Calculated properties

* rhombohedral LaY$_{2}$Fe$_{8}$Ni intermetallic (R3m): BEEF-vdW (remark: doubtful: it includes the strain energy of another functional's geometry) mixing enthalpy with respect to R$\bar{3}$m LaY$_{2}$Ni$_{9}$ and R$\bar{3}$m LaY$_{2}$Fe$_{9}$ 5.480 meV/atom